First-principles data

V4HgTe8 (F-43m)
functional: r2SCAN+rVV10
electrons per atom (filled shells, Te 5p): 4.4
band centre from the Fermi level (filled shells, Te 5p): -3.02 eV

Ga3Zn6Ba2 (P-62m)
functional: r2SCAN
electrons per atom (filled shells, Ga 4p): 3.4
band centre from the Fermi level (filled shells, Ga 4p): -1.99 eV

Au6Ca2Si (Fm-3m)
functional: r2SCAN
electrons per atom (filled shells, Au 5d): 9.7
band centre from the Fermi level (filled shells, Au 5d): -4.85 eV
electrons per atom (filled shells, Si 3p): 3.2
band centre from the Fermi level (filled shells, Si 3p): -4.59 eV

Pu2ThCs3Se6 (C2/m)
functional: r2SCAN+rVV10
electrons per atom (filled shells, Pu 5f): 5.6
band centre from the Fermi level (filled shells, Pu 5f): -0.92 eV
electrons per atom (filled shells, Se 4p): 4.7
band centre from the Fermi level (filled shells, Se 4p): -3.59 eV

UFr4S5 (I4)
functional: r2SCAN+rVV10
electrons per atom (filled shells, U 6d): 2.9
electrons per atom (filled shells, U 5f): 2.7
band centre from the valence band top (filled shells, U 5f): -1.02 eV
electrons per atom (filled shells, S 3p): 4.7
band centre from the valence band top (filled shells, S 3p): -1.33 eV

Ir3GdB2 (P6/mmm)
functional: r2SCAN
electrons per atom (filled shells, Gd 5d): 2.2
band centre from the Fermi level (filled shells, Gd 5d): -3.22 eV
electrons per atom (filled shells, Gd 4f): 7.1
band centre from the Fermi level (filled shells, Gd 4f): -5.23 eV
electrons per atom (filled shells, Ir 5d): 7.8
band centre from the Fermi level (filled shells, Ir 5d): -4.08 eV

Hf4CuGa (P4/mcc)
functional: r2SCAN
electrons per atom (filled shells, Ga 4p): 2.5
band centre from the Fermi level (filled shells, Ga 4p): -2.50 eV

LaTaP2O12S (Cc)
functional: r2SCAN
electrons per atom (filled shells, P 3p): 1.0
band centre from the valence band top (filled shells, P 3p): -4.99 eV
electrons per atom (filled shells, S 3p): 1.2
band centre from the valence band top (filled shells, S 3p): -6.80 eV
electrons per atom (filled shells, O 2p): 4.9
band centre from the valence band top (filled shells, O 2p): -3.07 eV

IrCeH6 (R-3m)
functional: r2SCAN
electrons per atom (filled shells, Ce 5d): 1.7
band centre from the valence band top (filled shells, Ce 5d): -4.10 eV
electrons per atom (filled shells, Ce 4f): 1.2
band centre from the valence band top (filled shells, Ce 4f): -0.34 eV
electrons per atom (filled shells, Ir 5d): 7.9
band centre from the valence band top (filled shells, Ir 5d): -3.42 eV

MnErSi (Pnma)
functional: r2SCAN
electrons per atom (filled shells, Er 5d): 2.3
band centre from the Fermi level (filled shells, Er 5d): -2.39 eV
electrons per atom (filled shells, Mn 3d): 5.6
band centre from the Fermi level (filled shells, Mn 3d): -2.98 eV
electrons per atom (filled shells, Si 3p): 3.4
band centre from the Fermi level (filled shells, Si 3p): -2.77 eV

AmOF (R-3m)
functional: r2SCAN
electrons per atom (filled shells, F 2p): 5.5
band centre from the valence band top (filled shells, F 2p): -6.12 eV

orthorhombic perovskite ZrCaO3
functional: r2SCAN
electrons per atom (filled shells, Zr 4d): 1.8
band centre from the valence band top (filled shells, Zr 4d): -2.56 eV
electrons per atom (filled shells, O 2p): 5.1
band centre from the valence band top (filled shells, O 2p): -1.47 eV

Sc5Te3 (P63/mcm)
functional: r2SCAN
electrons per atom (filled shells, Sc 3d): 2.1
band centre from the Fermi level (filled shells, Sc 3d): -1.88 eV
electrons per atom (filled shells, Te 5s): 1.6
band centre from the Fermi level (filled shells, Te 5s): -13.23 eV
electrons per atom (filled shells, Te 5p): 4.5
band centre from the Fermi level (filled shells, Te 5p): -5.03 eV

C17H15NNiO5S (P-1)
functional: r2SCAN+rVV10
electrons per atom (filled shells, N 2p): 2.9
band centre from the valence band top (filled shells, N 2p): -5.18 eV
electrons per atom (filled shells, H 1s): 0.7
band centre from the valence band top (filled shells, H 1s): -6.02 eV
electrons per atom (filled shells, Ni 3d): 8.3
band centre from the valence band top (filled shells, Ni 3d): -1.82 eV

Pt3Si2 (Cmcm)
functional: r2SCAN
electrons per atom (filled shells, Pt 5d): 9.0
band centre from the Fermi level (filled shells, Pt 5d): -4.29 eV
electrons per atom (filled shells, Si 3p): 2.7
band centre from the Fermi level (filled shells, Si 3p): -5.11 eV

AlRh2La2 (C2/c)
functional: r2SCAN
electrons per atom (filled shells, La 5d): 2.1
band centre from the Fermi level (filled shells, La 5d): -2.31 eV
electrons per atom (filled shells, La 4f): 0.2
band centre from the Fermi level (filled shells, La 4f): -1.89 eV
electrons per atom (filled shells, Rh 4d): 8.4
band centre from the Fermi level (filled shells, Rh 4d): -2.48 eV

AuBaS6 (P-1)
functional: r2SCAN+rVV10
electrons per atom (filled shells, Ba 5p): 6.0
band centre from the valence band top (filled shells, Ba 5p): -12.97 eV
electrons per atom (filled shells, Au 5d): 9.3
band centre from the valence band top (filled shells, Au 5d): -5.24 eV
electrons per atom (filled shells, S 3p): 4.4
band centre from the valence band top (filled shells, S 3p): -3.85 eV

ZnFe3C (R-3m)
functional: r2SCAN
electrons per atom (filled shells, Fe 3d): 6.7
band centre from the Fermi level (filled shells, Fe 3d): -2.91 eV
electrons per atom (filled shells, Zn 3d): 10
band centre from the Fermi level (filled shells, Zn 3d): -7.28 eV
electrons per atom (filled shells, C 2p): 3.7
band centre from the Fermi level (filled shells, C 2p): -5.28 eV

LaAs5 (P2_1/m)
functional: r2SCAN
electrons per atom (filled shells, As 4p): 3.4
band centre from the valence band top (filled shells, As 4p): -3.51 eV

tetragonal Rb2TeBr6
functional: r2SCAN+rVV10
electrons per atom (filled shells, Rb 4p): 6.0
band centre from the valence band top (filled shells, Rb 4p): -9.77 eV
electrons per atom (filled shells, Te 5s): 2.0
band centre from the valence band top (filled shells, Te 5s): -10.87 eV
electrons per atom (filled shells, Te 5p): 2.9
electrons per atom (filled shells, Br 4p): 5.4

Sr2K2TeO6 (C2/m)
functional: r2SCAN
electrons per atom (filled shells, O 2p): 5.2
band centre from the valence band top (filled shells, O 2p): -1.50 eV

WTaB3 (Cmcm)
functional: r2SCAN
electrons per atom (filled shells, Ta 5d): 4.0
band centre from the Fermi level (filled shells, Ta 5d): -5.04 eV
electrons per atom (filled shells, W 5d): 5.0
band centre from the Fermi level (filled shells, W 5d): -4.31 eV
electrons per atom (filled shells, B 2p): 2.5
band centre from the Fermi level (filled shells, B 2p): -6.53 eV

Nb4NiSe8 (P6_3/mmc)
functional: r2SCAN
electrons per atom (filled shells, Ni 3d): 8.6
band centre from the Fermi level (filled shells, Ni 3d): -2.73 eV
electrons per atom (filled shells, Nb 4d): 4.2
band centre from the Fermi level (filled shells, Nb 4d): -2.71 eV
electrons per atom (filled shells, Se 4p): 4.4
band centre from the Fermi level (filled shells, Se 4p): -3.43 eV

GaSc6P2 (Immm)
functional: r2SCAN
electrons per atom (filled shells, P 3p): 4.0
band centre from the Fermi level (filled shells, P 3p): -3.92 eV